Simulation summary

When the aqueous conversion of [Pb(HPO4)(H2O)3] (distorted pyramidal, with the ion at the apex, singlet, ligand bound by 1 phosphoryl O, protonated at phosphoryl O) to [Pb(HPO4)(H2O)2] (trigonal pyramidal, singlet, ligand bound by 1 phosphoryl O, protonated at phosphoryl O) (balanced by liquid water; ligand, in any protonation state: phosphate) is calculated with PBE0-D3(BJ)/SMD//B3LYP-D4 with no outer waters (remark: not checked against measurements), the standard ΔG at 25 °C is -8.8 kJ/mol.